{"formula": "amorphous As2Se3", "case": "reaction As-As + H2 → As-H + H-As of one molecule with one As-As bond, mean over 2 typical bonds", "xc": "r2SCAN+rVV10", "remark": "this method missed its lab check on reaction energies; a learned potential made the glass; many such bonds gave no path", "energy of the product minus that of the free molecule plus the empty glass [eV]": 0.51}
{"formula": "reaction Si3H8* + Br* → SiH3SiH2SiH2* + HBr* on Si-terminated Mo3Si(110) precovered with 7.4 Br per nm²", "case": "surface cell area 1.35 nm²", "xc": "RPBE//rev-vdW-DF2", "remark": "not checked against measurements; it may split as it lands", "reaction energy relative to isolated adsorbed species, without coadsorbate interactions [eV]": 0.58}
{"formula": "dissociation of SiOC(CH3)(CHC(CH3)(O))* into acac* and Si* on Rh(100)", "case": "acac: acetylacetonate", "xc": "r2SCAN+rVV10//rev-vdW-DF2", "remark": "not checked against measurements", "reaction energy relative to isolated adsorbed species, without coadsorbate interactions [eV]": -0.23}
{"formula": "GeO2 in the amorphous state", "case": "reaction Ge-O + CH3OH → Ge-OCH3 + H-O of one molecule with one Ge-O bond, breaking one 1.77 Å bond, chosen for its low saddle-point energy, between an attacked Ge with 4 O ligands and a leaving O linking 2 Ge at an angle of 124°", "xc": "rev-vdW-DF2 on r2SCAN+rVV10 geometries", "remark": "the same calculation in r2SCAN+rVV10 missed its lab check on reaction energies; a learned potential made the glass", "energy of the product minus that of the free molecule plus the empty glass [eV]": -0.60}